Calculated properties

amorphous InGaZnO4 generated with a cooling rate of 3 K/ps, O atom (bonded to 1 In, 2 Ga and 1 Zn at 1.84 to 2.22 Å), melt-quench model no. 4, without defects / LAK on r²SCAN geometries (remark: such values missed their lab check; a learned potential made the glass) / quadrupole coupling C_Q of ¹⁷O 1.83 MHz
OH-terminated amorphous SiO2 (4.1 OH/nm²), reaction O-H* + SiMe3Cl → O-SiMe3* + HCl (first ligand exchange), 1.45 nm² simulation cell / RPBE//r²SCAN+rVV10 (remark: not checked against measurements; one patch of a glass that a learned potential made; the reference surface relaxed to a lower form) / adsorption energy before reaction (negative if bound) 0.15 eV / reaction energy (from the separated reactants to the separated products) 0.20 eV / reaction energy (from the separated reactants to the separated products, at the best site found) 0.27 eV / reaction energy (from the separated reactants to the adsorbed products, before desorption) 0.33 eV / desorption energy of the gaseous product -0.13 eV